CuGa5Te8 in C2; r2SCAN+rVV10; density: 5.72 g/cm³; energy above competing phases: -5 meV/atom; cohesive energy: 3.18 eV/atom
hexagonal gadolinium indate; r2SCAN; flatness of the equilibrium shape: 1; mean surface energy of the equilibrium shape: 1.181 J/m²; formation energy of a 5 nm particle: -2.646 eV per atom
YTi5N4 in C2/m, #12, neutral N vacancy; r2SCAN; change of the net moment by a vacancy: 0.00 μB
Ta4Fe4Si7 (211) surface in I4/mmm, #139; r2SCAN; work function: 4.30 eV
Ta6Nb (10-10) surface in R-3, #148; r2SCAN; surface energy: 2.71 J/m2
Sc2Tc3Fe in P63/mmc, #194; r2SCAN; density: 7.46 g/cm³; energy above competing phases: 3 meV/atom; cohesive energy: 5.53 eV/atom; states at Fermi level: 0.76 per eV per atom
Heusler Co2NbAl; r2SCAN; bulk modulus: 201 GPa
GeNbTe6 in P-1, #2; r2SCAN+rVV10; volume: 29.4 Å³/atom
MnFe6Si in Cmmm, #65; r2SCAN; mean energy of a set of vacancies: 1.62 eV
Nd3FeO6 (021) surface in Cmc21, #36; r2SCAN; surface energy: 1.26 J/m2
PbSnS2 in Pmc21, (112) surface; r2SCAN+rVV10; surface energy: 0.46 J/m2
Y4InN3 in P63/mmc, #194; TASK; calculated band gap: 0.00 eV